Compound, Space group, Theory, Spectral reflectance R(λ) at 450 nm [%], Spectral reflectance R(λ) at 550 nm [%], Spectral reflectance R(λ) at 633 nm [%], Spectral reflectance R(λ) at 650 nm [%]
Zn4Al3 intermetallic, P-1, DFT-r2SCAN, 85, 74, 72, 77